DFT results

amorphous In-Ga-Zn oxide (In:Ga:Zn = 1:3:2), O atom (bonded to 1 In, 2 Ga and 1 Zn; 3.31 Å from the defect) at an O vacancy holding one H (charge -1; as H on metal; the missing O was bonded to 2 Ga and 1 Zn; nearest metals Zn at 1.2 Å, Ga at 1.8 Å, Ga at 2.2 Å, Zn at 3.1 Å and Zn at 3.6 Å) | LAK on r2SCAN geometries (remark: such values missed their lab check; a learned potential made the glass; metals trap two of the electrons, and in HSE06 such forms are almost never as stable as charge +1; includes a lasting rearrangement of the glass) | quadrupole coupling C_Q of ¹⁷O 2.68 MHz